First-principles data

HSE06 gives a neutral missing Zr atom (v(Zr)) in ZrTaCo₄ (F4̄3m) (24 atoms per supercell, pure elements as reference) (remark: doubtful: it includes the strain energy of another functional's geometry) a formation energy E_f of 1.43 eV.

r2SCAN predicts that a neutral interstitial H atom (Hᵢ) in ordered Sc₀.₈₇₅Ga₀.₁₂₅N (C2/m) (32 atoms per supercell, pure elements as reference) has a formation energy E_f of 0.91 eV.

PBEsol predicts that a neutral Mo-on-vanadium antisite (Mo(V)) in VMo₂ (Cmcm) (in the molybdenum-rich limit, using a cell of 36 atoms) has a formation energy E_f of -0.11 eV.

r2SCAN+D3(BJ)-ATM gives a neutral Cu self-interstitial (Cuᵢ) in SrCa₂CuF₈ (P1̄) (36 atoms per supercell, pure elements as reference) a formation energy E_f of 1.55 eV.

r2SCAN gives a neutral Te vacancy (site 2 of 5) in a sheet of HfTe5 (30-atom cell, Hf-rich) a formation energy E_f of -0.24 eV.

r2SCAN gives a neutral interstitial He atom (Heᵢ) in YRuGa₅ (P4/mmm) (28 atoms per supercell, pure elements as reference) a formation energy E_f of 1.10 eV.

LDA gives a neutral missing In atom (v(In)) (next to 9 In) in CoIn₈ (P31m) (in the indium-rich limit, using a cell of 27 atoms) (remark: doubtful: it includes the strain energy of another functional's geometry) a formation energy E_f of 1.18 eV.

optB88-vdW gives a neutral missing Rh atom (v(Rh)) in La₃Rh₂Pt₇ (C2/m) (36 atoms per supercell, pure elements as reference) (remark: doubtful: it includes the strain energy of another functional's geometry) a formation energy E_f of 0.55 eV.

MACE-MPA-0 (machine-learned potential) predicts that a neutral Nb-on-Ta antisite (Nb(Ta)) (site 4 of 4) in Ta₈Nb₅ (P1̄) (in the tantalum-rich limit, using a cell of 26 atoms) has a formation energy E_f of 0.02 eV.

r2SCAN predicts that a neutral Mn-on-Cu antisite (Mn(Cu)) in quadruple perovskite GdMn₄Cu₃O₁₂ (40 atoms per supercell, pure elements as reference) (remark: doubtful) has a formation energy E_f of -2.87 eV.

r2SCAN predicts that a neutral missing O atom (Va(O)) (site 5 of 8) in MgV₄O₈ (Pm) (26 atoms per supercell, pure elements as reference) has a formation energy E_f of 5.51 eV.

r2SCAN+rVV10 gives a neutral interstitial Ar atom (Arᵢ) in Sr₂IrCoSi₂ (P4̄m2) (24 atoms per supercell, pure elements as reference) a formation energy E_f of 1.81 eV.